Calculated properties

Within r²SCAN, Fe5Ni2 [I4/mmm, #139] is found to have a cell volume per atom of 11.6 Å^3/atom.

Within r2SCAN+rVV10, ScTi2Co3 [P4/mmm] is found to have a cell volume per atom of 13.9 Å^3/atom.

Within r²SCAN, Be7ZnSn8Sb16 [I-4, #82] is found to have a cell volume per atom of 28.6 Å^3/atom.

BaMg5Cu2 [Immm] was studied in r²SCAN, where its cell volume per atom equals 23.7 Å^3/atom.